{"compound": "hexagonal As2Cr3Fe3Ge(10-10) surface", "space_group": "P-62m", "system": "10.2 Å film", "method": "PBEsol", "mean distance to the closest neighbouring atom [Å]": 2.346, "slab thickness between the outermost nuclei [Å]": 8.981, "minimum nearest-neighbour distance [Å]": 2.276}
{"compound": "tetragonal Ag4AlAu5(110) surface", "space_group": "P4/mmm", "system": "6.2 Å film", "method": "r2SCAN", "mean distance to the closest neighbouring atom [Å]": 2.786, "slab thickness between the outermost nuclei [Å]": 4.588, "minimum nearest-neighbour distance [Å]": 2.602}
{"compound": "monoclinic CHf5N4(110) surface", "space_group": "C2/m", "system": "9.1 Å film", "method": "r2SCAN", "mean distance to the closest neighbouring atom [Å]": 2.146, "slab thickness between the outermost nuclei [Å]": 8.119, "minimum nearest-neighbour distance [Å]": 2.009}
{"compound": "CaTiN2", "space_group": "Pmmn", "system": "(100) surface, 3.6 Å film", "method": "HSE06", "mean distance to the closest neighbouring atom [Å]": 1.947, "slab thickness between the outermost nuclei [Å]": 1.904, "minimum nearest-neighbour distance [Å]": 1.794}
{"compound": "cubic AlCuIrZr(110) surface", "space_group": "F-43m", "system": "8.9 Å film", "method": "r2SCAN", "mean distance to the closest neighbouring atom [Å]": 2.605, "slab thickness between the outermost nuclei [Å]": 7.039, "minimum nearest-neighbour distance [Å]": 2.565}
{"compound": "YPd2Sn2", "space_group": "P4/nmm", "system": "(100) surface, 4.4 Å film", "method": "r2SCAN", "mean distance to the closest neighbouring atom [Å]": 2.710, "slab thickness between the outermost nuclei [Å]": 3.338, "minimum nearest-neighbour distance [Å]": 2.661}
{"compound": "AgRu5Y6", "system": "(001) surface slab, about 7 Å thick ({110} on the underlying cubic axes), with Fe for the outermost Ru", "method": "PBEsol", "mean distance to the closest neighbouring atom [Å]": 2.835, "thickness d from the bottommost to the topmost atom [Å]": 4.978, "substituent–host nearest-neighbor distance in the film [Å]": 2.713}
{"compound": "tetragonal Ag5Zr(110) surface", "space_group": "P4/mmm", "system": "6.2 Å film", "method": "r2SCAN", "mean distance to the closest neighbouring atom [Å]": 2.865, "slab thickness between the outermost nuclei [Å]": 4.120, "minimum nearest-neighbour distance [Å]": 2.833}
{"compound": "monoclinic BiRhSr(010) surface", "space_group": "P2_1/m", "system": "9.0 Å film", "method": "r2SCAN", "mean distance to the closest neighbouring atom [Å]": 2.747, "slab thickness between the outermost nuclei [Å]": 7.401, "minimum nearest-neighbour distance [Å]": 2.608}
{"compound": "tetragonal InY2Zn(110) surface", "space_group": "P4/mmm", "system": "12.7 Å film", "method": "r2SCAN", "mean distance to the closest neighbouring atom [Å]": 3.113, "slab thickness between the outermost nuclei [Å]": 10.35, "minimum nearest-neighbour distance [Å]": 3.036}
{"compound": "monoclinic Co2Cu5(100) surface", "space_group": "C2/m", "system": "12.3 Å film", "method": "PBEsol", "mean distance to the closest neighbouring atom [Å]": 2.422, "slab thickness between the outermost nuclei [Å]": 11.58, "minimum nearest-neighbour distance [Å]": 2.311}
{"compound": "tetragonal O4SiZn2(101) surface", "space_group": "I-42m", "system": "8.1 Å film", "method": "HSE06", "mean distance to the closest neighbouring atom [Å]": 1.707, "slab thickness between the outermost nuclei [Å]": 6.542, "minimum nearest-neighbour distance [Å]": 1.600}
{"compound": "tetragonal AuIn4Pd(101) surface", "space_group": "P4/mmm", "system": "11.1 Å film", "method": "r2SCAN", "mean distance to the closest neighbouring atom [Å]": 2.773, "slab thickness between the outermost nuclei [Å]": 9.381, "minimum nearest-neighbour distance [Å]": 2.750}
{"compound": "rhombohedral AgF2Na(010) surface", "space_group": "R-3m", "system": "9.8 Å film", "method": "PBEsol", "mean distance to the closest neighbouring atom [Å]": 2.083, "slab thickness between the outermost nuclei [Å]": 8.088, "minimum nearest-neighbour distance [Å]": 2.032}
{"compound": "tetragonal Sb2SrZn(100) surface", "space_group": "I4/mmm", "system": "10.9 Å film", "method": "r2SCAN", "mean distance to the closest neighbouring atom [Å]": 2.932, "slab thickness between the outermost nuclei [Å]": 9.225, "minimum nearest-neighbour distance [Å]": 2.602}
{"compound": "AlNZr3", "system": "(110) surface slab, about 10 Å thick, with Ga for the outermost Al", "method": "PBEsol", "mean distance to the closest neighbouring atom [Å]": 2.304, "thickness d from the bottommost to the topmost atom [Å]": 8.310, "substituent–host nearest-neighbor distance in the film [Å]": 2.778}
{"compound": "tetragonal Mo2O6V(001) surface", "space_group": "P4_2/mnm", "system": "12.5 Å film", "method": "r2SCAN", "mean distance to the closest neighbouring atom [Å]": 1.922}
{"compound": "Pt2Zn4AlSi", "space_group": "P-6m2", "system": "(11-20) surface, 10.4 Å film", "method": "r2SCAN", "mean distance to the closest neighbouring atom [Å]": 2.493, "slab thickness between the outermost nuclei [Å]": 8.631, "minimum nearest-neighbour distance [Å]": 2.309}
{"compound": "monoclinic Cu3La3Ni(001) surface", "space_group": "C2/m", "system": "14.5 Å film", "method": "r2SCAN", "mean distance to the closest neighbouring atom [Å]": 2.700, "slab thickness between the outermost nuclei [Å]": 12.48, "minimum nearest-neighbour distance [Å]": 2.452}
{"compound": "hexagonal Mg2Ni3P(10-10) surface", "space_group": "P6_3/mmc", "system": "8.5 Å film", "method": "r2SCAN", "mean distance to the closest neighbouring atom [Å]": 2.385, "slab thickness between the outermost nuclei [Å]": 7.247, "minimum nearest-neighbour distance [Å]": 2.181}
{"compound": "orthorhombic In5Sr(100) surface", "space_group": "Cmmm", "system": "4.7 Å film", "method": "r2SCAN", "mean distance to the closest neighbouring atom [Å]": 3.229, "slab thickness between the outermost nuclei [Å]": 3.105, "minimum nearest-neighbour distance [Å]": 3.135}
{"compound": "SrCa5Zn6", "space_group": "Cmmm", "system": "(010) surface, 7.8 Å film", "method": "r2SCAN", "mean distance to the closest neighbouring atom [Å]": 3.125, "slab thickness between the outermost nuclei [Å]": 5.262, "minimum nearest-neighbour distance [Å]": 3.071}
{"compound": "rhombohedral BaIrNiZn(11-20) surface", "space_group": "R3m", "system": "4.3 Å film", "method": "r2SCAN", "mean distance to the closest neighbouring atom [Å]": 2.520, "slab thickness between the outermost nuclei [Å]": 2.611, "minimum nearest-neighbour distance [Å]": 2.277}
{"compound": "tetragonal La4O2Sn3Sr2(101) surface", "space_group": "I4/mmm", "system": "4.8 Å film", "method": "r2SCAN", "mean distance to the closest neighbouring atom [Å]": 2.666, "slab thickness between the outermost nuclei [Å]": 3.734, "minimum nearest-neighbour distance [Å]": 2.287}